First-principles data

CH2CHC(ads) → CHCHC(ads) + H(ads) on Ni-terminated δ-Ni2Si(100) (axes b < a < c) by optB88-vdW//rev-vdW-DF2 (remark: not checked against measurements) → ΔE_rxn (species adsorbed separately) 0.14 eV